With DFT-r2SCAN, we obtain for a Zn atom (neighbours O at 1.94, 1.95, 2.05, 2.18 and 2.36 Å; nearest metal Zn at 2.74 Å; 4.52 Å from the defect) at interstitial H (charge 0; as H on metal; nearest metals Zn at 1.7 Å, Zn at 1.7 Å, Zn at 2.6 Å, Zn at 2.7 Å and Zn at 3.0 Å) in a-InGaZnO4 model prepared by cooling at 270 K/ps (remark: a learned potential made the glass; this form is never the stable one in HSE06) a s-projected atomic spin population (PAW sphere) of -0.003 electrons, an on-site p spin magnetisation within the PAW radius of 0.003 electrons and an atomic d spin population ρd within the PAW radius of 0.017 electrons.